Simulation summary

| crystal | space group | case | method | remark | result |
|---|---|---|---|---|---|
| ZrN | Fm-3m | tungsten impurity atoms dissolved, chemical-potential range limited by precipitation of the pure elements or by vacancies forming spontaneously, without other compounds as competing phases | RPBE on r2SCAN geometries | not checked against measurements | equilibrium activation energy for diffusion by the interstitial mechanism, relative to its most stable site (Zr-rich limit) 8.46 eV; equilibrium activation energy for diffusion by the interstitial mechanism, relative to its most stable site (N-rich limit) 10.43 eV |
| otherwise hydrogen-terminated Si(110) surface | - | reaction SiH2Cl2(g) → SiHCl2* + H* (dissociative adsorption) at two bonded surface atoms (bare Ge and bare Ge), surface supercell of 1.25 nm² | HSE06-D3(BJ)//r2SCAN+rVV10 with a CCSD(T) cluster correction | r2SCAN+rVV10 missed its lab check on barriers | activation energy with respect to the adsorbed reactant 0.78 eV; energy of the transition state above the separated reactants 0.34 eV; backward reaction barrier 2.30 eV; overall kinetic barrier (largest cumulative energy climb between any state and a later one) 0.78 eV |
| monoclinic Ga2O3 | - | V_Ga-mediated Ge_Ga diffusion, path: the lowest for long-range travel along one line, charge -2 | r2SCAN meta-GGA | not checked against measurements | lowest principal value of the elastic dipole difference, saddle point minus orientation-averaged ground state (positive = expansive) -10.4 eV; intermediate principal value of the saddle-point elastic dipole tensor relative to the orientation-averaged ground state (positive = expansive) -4.0 eV; maximum eigenvalue of the elastic dipole difference P_saddle − ⟨Pgs⟩, with ⟨ ⟩ the average over orientations (positive = expansive) 8.6 eV |
| fcc Ir | Fm-3m | Au migration by the vacancy mechanism, path: the lowest for long-range travel, on Ir's site, paired with a vacancy of Ir | DFT (PBEsol) | this method missed its lab check | ΔVm (> 0 if the migration barrier rises under compression) 3.3 Å^3; rate of change of the diffusion barrier with equibiaxial tensile strain in the (111) plane, lowest value over orientations -159 meV/%; highest slope of migration energy vs. tensile biaxial strain in the (111) plane among hop orientations -81 meV/%; lower limit over orientations of the slope of hopping barrier versus tensile strain, uniaxial loading along [100] -193 meV/%; max. dE_m/dε over orientations (uniaxial stress ∥ [100], tensile ε > 0) 56 meV/% |
| Si-terminated NbSi2(10-12) with an adlayer of CH3 | - | A = 1.53 nm² | RPBE//rev-vdW-DF2 | not checked against measurements | average binding energy per adsorbate at 0.7 per nm², with negative meaning bound -2.03 eV; average binding energy per adsorbate at 2.6 per nm², with negative meaning bound -1.98 eV; average binding energy per adsorbate at 3.9 per nm², with negative meaning bound -1.97 eV; average binding energy per adsorbate at 5.2 per nm², with negative meaning bound -1.96 eV |
| corundum (Al2O3) | - | selenium dopant on an oxygen site, isotropic average, with 1e20 neutral defects per cm³ | r2SCAN + T-matrix and Boltzmann transport | this method missed its lab check | lattice thermal conductivity κL at 200 K 45.1 W/m-K; lattice thermal conductivity κL at 400 K 21.0 W/m-K; lattice thermal conductivity κL at 600 K 14.5 W/m-K |
| am-InGaZnO4 | - | In atom (bonded to 5 O and 1 H; to 5 O without the defect; 1.96 Å from the defect) at interstitial H (charge -1; as H on metal; nearest metals In at 1.8 Å, In at 2.0 Å, Ga at 2.7 Å, Zn at 2.7 Å and Zn at 3.0 Å) | HSE06 on r2SCAN geometries | such values missed their lab check, which had only other elements; a learned potential made the glass; usually not the lowest form at this charge; includes a lasting rearrangement of the glass | ¹¹⁵In nuclear quadrupole coupling constant (C_Q) 156 MHz |
| an extra O atom in amorphous Mo2C | - | mean over cells, at the most stable site | r2SCAN meta-GGA | a learned potential made the glass | distance from O to the nearest host atom 2.05 Å; coordination number of O 4.7 |
| a rearranged form of amorphous SiO2 with free OH, after adsorbing 2.8 HF per nm² | - | 1.45 nm² cell | r2SCAN+rVV10 | a rebuilt layer, which a real surface needn't reach; one patch of a glass that a learned potential made | mean QTAIM (Bader) atomic charge of added F bonded to 1 Si -0.86 e; mean bonded F-Si interatomic distance, added F attached to 1 Si 1.577 angstrom |
| TaPd2 | Immm | - | r2SCAN meta-GGA | not checked against measurements; the phonons aren't converged | λep 0.522; transport e-ph coupling strength in the a direction, λtr,a 0.650; transport electron-phonon coupling constant λtr along b 0.445; transport electron-phonon coupling constant λtr along c 0.437; ωln (log-averaged phonon frequency) 11.0 meV |
| amorphous 2:1:3 indium-gallium-zinc oxide | - | O atom (bonded to 2 In and 1 Ga; 3.48 Å from the defect) at an O vacancy (charge +2; the missing O was bonded to 2 In and 2 Zn; nearest metals Zn at 2.5 Å, Zn at 2.5 Å, In at 2.5 Å, In at 3.0 Å and Zn at 3.1 Å) | r2SCAN meta-GGA | not checked against measurements; a learned potential made the glass; without the cell's charged background, about 0.2 eV higher per unit of positive charge; with the core hole its sign may differ | O 1s binding energy shift in the initial-state approximation, relative to the O mean in the pristine film 0.57 eV; O 1s binding energy shift in the initial-state approximation, relative to the same atom without the defect 0.51 eV |
| *CH3C(CH)O + *O → *CH3C(C)O + *OH on Mo(321) | - | - | RPBE//rev-vdW-DF2 | not checked against measurements | surface reaction energy ΔE, each adsorbate in its own cell -0.02 eV |
| pristine Ru(0001) | - | reaction MoCl5 → MoCl4* + Cl* at a full inhibitor layer of trimethoxy(propyl)silane (bound by Si(nPr)(OMe)3 → SiC6H15O3* + ½ H2; 1.9 per nm²), less one molecule per cell,, A = 1.57 nm², P = 10 Pa | transition-state theory on optB88-vdW//r2SCAN+rVV10 | not checked against measurements; other bonds change too; with estimated vibrations | lg(k_rev/s⁻¹), T = 400 °C 8.0 |
| the reaction Al(CH3CH(CH2)CH3)(iPr-amd)* → Al(CH3CH(CH2)CH3)* + iPr-amd* on Al/Ni-terminated NiAl(110) | - | iPr-amd: N,N'-diisopropylacetamidinate | RPBE//rev-vdW-DF2 | this method puts whole depositions too far uphill | surface reaction energy ΔE, each adsorbate in its own cell 0.32 eV |
| gas-phase reaction Al(NMe2)3 + NH3 → Al(NH2)(NMe2)2 + HNMe2 | - | - | PBE0-D3(BJ) | not checked against measurements | heat of reaction at 298 K (ΔH, negative if exothermic) -1.6 kJ mol⁻¹; molar reaction entropy Δ_rS_m at 298 K and 1 bar 38 J/(mol K) |
| Hf0.5Zr0.5O2 (polar orthorhombic Pca2₁) doped with Be on 9.38% of the cation sublattice and charge-balanced by vacancies on 4.69% of O sites | - | σ = 0, Zr15Hf14Be3O61 SQS (one configuration), homogeneous P reversal through P4_2/nmc | r2SCAN+rVV10 | not checked against measurements; the tetragonal structure is distorted; the reversed state isn't stable | energy barrier to attain the tetragonal phase 55.9 meV per formula unit |
| gaseous OsBr3 | - | name: osmium tribromide | B2GP-PLYP-D3(BJ)//ωB97X-D3(BJ) | not checked against measurements | VIE 8.75 eV; adiabatic ionization energy (AIE) 8.21 eV; VEA 2.60 eV; adiabatic electron affinity 2.98 eV; anion VDE 3.64 eV |
| bare Si(100), with buckled dimers (p(2×2)) | - | Al atom (in CH3AlCl; bonded to C and Cl, and to 2 Si of the surface) of reacted AlMe2Cl (split into CH3AlCl (on Si) and CH3 (on Si)), coverage 0.85 per nm² | r2SCAN on r2SCAN+rVV10 geometries | other products may be lower | initial-state Bader charge of Al (no core hole) 2.12 e; net Bader charge of the core-ionized aluminum atom, core-hole charge included 1.43 e; number of electrons gained by the adsorbate on core-hole formation from Bader analysis, which overestimates the charge transfer 1.26 |
| HfO2/SiO2 dielectric stack on the (001) surface of Si0.75Ge0.25 constrained in plane to the Si lattice constant | - | Si dangling bond (backed by two Ge and one Si) (charge 0; spin moment 1 μB; 0.6 Å into the Si0.75Ge0.25 from the Si0.75Ge0.25/SiO2 interface at the channel's lower face; nearest its centre are Si at 0.0 Å, Ge at 2.4 Å and Ge at 2.4 Å) in a stack | PBEsol on HSE06 geometries | atoms' shifts narrowly missed their lab check; one small model of the interface; the alloy is an ordered stand-in | defect-induced initial-state Si 2p core-level shift for one atom 0.0 Å from the defect center 0.22 eV; defect-induced initial-state Ge 2p binding-energy shift averaged over 2 atoms 2.4 Å from the defect center 0.04 eV; defect-induced initial-state Si 2p core-level shift for one atom 2.4 Å from the defect center -0.05 eV; defect-induced initial-state Si 2p core-level shift for one atom 3.5 Å from the defect center 0.04 eV; defect-induced initial-state O 1s binding-energy shift averaged over 3 atoms 3.5 Å from the defect center -0.04 eV; defect-induced initial-state Si 2p core-level shift for one atom 3.6 Å from the defect center 0.02 eV |
| tetragonal P42/nmc Hf0.5Zr0.5O2 with Ce substituting 12.5% of the cations | - | cell and ions relaxed to zero stress, single Hf14Zr14Ce4O64 SQS cell | HSE06 on r2SCAN+rVV10 geometries | not checked against measurements | offset of the highest occupied level from that of the polar Pca2_1 phase, aligned at the anions -0.16 eV; lowest unoccupied level relative to that of the polar Pca21 phase, aligned at the anions 0.07 eV |
| baddeleyite (ZrO2) | - | pair made of a carbon dopant on an oxygen site and hydrogen in an interstitial position, charge +3, at a 3-fold site of O, C1 symmetry, atom: the defect's H, with 1 C and 1 Zr as neighbours | r2SCAN meta-GGA | - | Einstein wavenumber ν̃_E in the stiffest direction with the remaining atoms held fixed 2998 cm-1; Einstein-oscillator wavenumber ν̃_E for one atom vibrating along its second-stiffest axis in an otherwise rigid lattice 1386 cm-1; single-atom vibrational frequency in the softest direction with all other atoms frozen 1037 cm-1 |
| wurtzite AlN | P63mc | pair made of a vacancy on the aluminum sublattice and hydrogen in an interstitial position, charge +1, spin 3/2, about Cs symmetry, nucleus: Al with 4 N at 1.87 to 1.89 Å, 1.89 Å from the atom with the most spin | r2SCAN on HSE06 geometries | a state with opposed spins is lower; the ground state is unsure | aluminum-27 nuclear quadrupole coupling eQV_zz/h 4.04 MHz; net spin within the atom's Voronoi cell -0.003 electrons |
| Mg-doped GaN (P63mc, 2.08% of Ga sites substituted, 9.2×10²⁰ cm⁻³) | - | non-SOC calculation, ordered array of neutral impurities, host at its undoped r2SCAN lattice constants | HSE06 on r2SCAN geometries | not checked against measurements | EV − EF (undoped host with the same number of holes in jellium) 0.148 eV |
| amorphous 5:1:6 indium-gallium-zinc oxide | - | O atom (bonded to 4 In; 2.60 Å from the defect) at an O vacancy holding one H (charge +1; as H on metal; the missing O was bonded to 4 In; nearest metals In at 1.9 Å, In at 2.3 Å, In at 2.3 Å, In at 2.4 Å and In at 3.8 Å) | LAK on r2SCAN geometries | such values missed their lab check; a learned potential made the glass | ¹⁷O quadrupolar coupling constant C_Q 2.58 MHz |